{"compound": "Zn4AgSc", "space_group": "P6_3mc", "method": "DFT-LDA", "remark": "doubtful: it includes the strain energy of another functional's geometry", "mixing enthalpy with respect to P63/mmc ScZn2 and P63/mmc AgZn2 [meV/atom]": -19.78}